Calculated properties

amorphous InGaZnO₄ (a-InGaZnO₄), O atom (bonded to 1 In, 1 Ga and 2 Zn; 2.89 Å from the defect) at interstitial H (charge +1; as a hydroxyl; nearest metals Zn at 2.2 Å, In at 2.6 Å, Ga at 2.7 Å, In at 2.8 Å and Ga at 2.9 Å) / HSE06 on r²SCAN geometries (remark: such values missed their lab check; a learned potential made the glass) / ¹⁷O QCC (C_Q) 2.45 MHz